DFT results

HSE06 run on Zn4C4PN7 (#1) finished: mean nearest-neighbour distance of P = 1.667 Å
HSEsol run on WMoS4, neutral vacant Mo site in a sheet, periodic cell with 24 atoms finished: electron affinity χ = 5.61 eV
LMBJ run on Ga4Al2AsSb5 (#1), In substituting for Ga (next to 4 Sb), sublattice concentration 1/12 finished: calculated maximum bandgap in the neighbourhood of the Fermi energy = 1.038 eV, calculated electronic gap between occupied and empty levels = 1.038 eV
HSE06 run on RbCl3 (#2) finished: lattice parameter along the a axis = 6.236 Å, lattice parameter b = 7.153 Å, c-axis lattice parameter = 8.675 Å
HSE06 run on Cu2SiS3, (010) film, about 11 Å thick (on the ordered crystal's own axes) finished: calculated direct band gap = 1.280 eV
r²SCAN0 run on NaSc2BiO6 (#146), neutral Na-on-Bi antisite, periodic cell with 40 atoms (remark: doubtful) finished: calculated maximum bandgap in the neighbourhood of the Fermi energy = 1.799 eV
HSE06 run on Zr3ZnIn2 (#123) finished: density of states within about 0.2 eV of the Fermi energy = 0.490 states/eV per atom
SevenNet-l3i5 (machine-learned potential) run on Tl2PdClBr3 (#38), neutral Cl-on-Tl antisite, relative to the pure elements, supercell of 28 atoms finished: E_form = 2.28 eV